Computed values

## Mo(C2H5)I3 adsorbed on Mo(110)
rev-vdW-DF2 results
remark: some starts fell apart, so it may be short-lived
shortest bond between an Mo atom of the adsorbate and an Mo atom of the surface: 2.58 angstrom
shortest I–Mo bond length between adsorbate and surface: 2.81 angstrom
longest Mo–C bond in the adsorbed species: 2.55 angstrom
r(C–C) within the adsorbate: 1.52 angstrom
Mo–H bond length in the adsorbate: 2.10 angstrom
C–H bond length in the adsorbate: 1.15 angstrom